| Crystal | Space group | Functional | Result |
|---|---|---|---|
| K3PaO4 | P2/c, No. 13 | r2SCAN | DOS effective mass md* of the conduction band 8.8 m₀; Nc at room temperature 6.5e+20 per cm³; energy separation to the next conduction band 0.16 eV; hole effective mass mh* 8.8 m₀; density-of-states mass md* for holes 10 m₀; effective density of states at the valence band edge at room temperature 8.4e+20 per cm³ |
| FrRa2Nb3O10 | P4/mmm, No. 123 | r2SCAN | DOS effective mass md* of the conduction band 0.86 m₀; Nc at room temperature 2e+19 per cm³; energy separation to the next conduction band 0.30 eV; hole effective mass mh* 2.8 m₀; density-of-states mass md* for holes 5.6 m₀; effective density of states at the valence band edge at room temperature 3.3e+20 per cm³ |
| SbAsS3 | Pnma, No. 62 | r²SCAN+rVV10 | DOS effective mass md* of the conduction band 0.47 m₀; Nc at room temperature 8.1e+18 per cm³; energy separation to the next conduction band 0.02 eV; hole effective mass mh* 1.0 m₀; density-of-states mass md* for holes 2.4 m₀; effective density of states at the valence band edge at room temperature 9.2e+19 per cm³ |
| K2CoPt2S4 | C2/m, No. 12 | r2SCAN | DOS effective mass md* of the conduction band 7.0 m₀; Nc at room temperature 4.7e+20 per cm³; E(next same-spin CB) − E(lowest CB) 0.01 eV; hole effective mass mh* 5.1 m₀; density-of-states mass md* for holes 6.5 m₀; effective density of states at the valence band edge at room temperature 4.1e+20 per cm³ |